{"compound": "Sc2In3GaN6", "space_group": "C2/m", "system": "neutral vacant N site (VN) (next to 1 Ga, 4 In and 1 Sc), 36 atoms per supercell, pure elements as reference", "method": "PBEsol", "formation enthalpy [eV]": 1.64}
{"compound": "TaSn3S4Se4", "space_group": "P2/m", "system": "neutral Se vacancy (next to 3 Sn), 24-atom cell, from the pure elements", "method": "r²SCAN", "remark": "doubtful: it includes the strain energy of another functional's geometry", "formation enthalpy [eV]": 1.77}
{"compound": "La5Si2Sb", "space_group": "Fmmm", "system": "neutral antisite Sb on the Si sublattice (SbSi) (site 2 of 2), 32 atoms per supercell, pure elements as reference", "method": "MACE-MPA-0 (machine-learned potential)", "formation enthalpy [eV]": -0.69}
{"compound": "Sc2CrSbO8", "space_group": "Cmmm", "system": "neutral antisite Sb on the Sc sublattice (SbSc), 24 atoms per supercell, pure elements as reference", "method": "HSE06", "remark": "doubtful: it includes the strain energy of another functional's geometry", "formation enthalpy [eV]": 2.53}
{"compound": "Zr6MnIn2", "space_group": "P-62m", "system": "neutral antisite Mn on the In sublattice (MnIn), 27 atoms per supercell, pure elements as reference", "method": "PBEsol", "formation enthalpy [eV]": 1.59}
{"compound": "Ru3Pt4NiAl4", "space_group": "Cm", "system": "neutral antisite Pt on the Al sublattice (PtAl) (next to 4 Pt and 3 Ru), 36 atoms per supercell, pure elements as reference", "method": "r²SCAN", "formation enthalpy [eV]": 1.51}
{"compound": "CrAsSe", "space_group": "Pca21", "system": "neutral vacant Se site (VSe), 24 atoms per supercell, pure elements as reference", "method": "HSE06", "remark": "doubtful: it includes the strain energy of another functional's geometry", "formation enthalpy [eV]": 2.96}
{"compound": "IrCo6Ni", "space_group": "P-6m2", "system": "neutral interstitial H atom (H(i)), 24 atoms per supercell, pure elements as reference", "method": "r²SCAN", "formation enthalpy [eV]": 0.22}
{"compound": "Pb7S3Se3Te", "space_group": "Cm", "system": "neutral antisite Te on the Pb sublattice (TePb) (site 3 of 7), 42 atoms per supercell, pure elements as reference", "method": "PBEsol", "remark": "doubtful: it relaxed to a cell whose proportions differ from the given one's by over 8%", "formation enthalpy [eV]": 1.99}
{"compound": "Hf3Ta4C7", "space_group": "C2/m", "system": "neutral vacant C site (VC) (site 1 of 4), 42 atoms per supercell, pure elements as reference", "method": "r2SCAN+SOC", "remark": "doubtful: it includes the strain energy of another functional's geometry", "formation enthalpy [eV]": 1.04}
{"compound": "Ag5Al4", "space_group": "I4/mmm", "system": "neutral vacant Al site (VAl), Al-rich environment, 27 atoms per supercell", "method": "MACE-MPA-0 (machine-learned potential)", "formation enthalpy [eV]": 0.29}
{"compound": "Mg2Cd3S3Te2", "space_group": "Cm", "system": "neutral vacant S site (VS) (site 1 of 3), 30 atoms per supercell, pure elements as reference", "method": "LDA", "remark": "doubtful: it includes the strain energy of another functional's geometry", "formation enthalpy [eV]": 4.52}
{"compound": "Mg5LaAg4", "space_group": "P4/mmm", "system": "neutral vacant La site (VLa), 40 atoms per supercell, pure elements as reference", "method": "MACE-MPA-0 (machine-learned potential)", "formation enthalpy [eV]": 1.06}
{"compound": "HfPd2In", "space_group": "P4/mmm", "system": "neutral antisite Hf on the Pd sublattice (HfPd), 32 atoms per supercell, pure elements as reference", "method": "MACE-MPA-0 (machine-learned potential)", "formation enthalpy [eV]": 1.36}
{"compound": "Ti3V2C5", "space_group": "C2/m", "system": "neutral vacant C site (Va(C)) (site 2 of 3), 30 atoms per supercell, pure elements as reference", "method": "PBEsol", "formation enthalpy [eV]": 0.08}
{"compound": "RhZn15", "space_group": "P312", "system": "neutral H interstitial, 48-atom cell, Rh-rich", "method": "PBEsol", "formation enthalpy [eV]": 0.61}